First-principles data

r²SCAN+rVV10 with HSE06 band edges gives a RuSi(110) [P213]/GaN(110) [F-43m] heterostructure a valence offset (film less substrate) of 1.91 eV and a conduction offset (film less substrate) of -0.399 eV. r²SCAN+rVV10 with HSE06 band edges gives a SiC(110) [F-43m]/TiNiSn(110) [F-43m] heterostructure a valence offset (film less substrate) of -0.645 eV and a conduction offset (film less substrate) of 0.983 eV.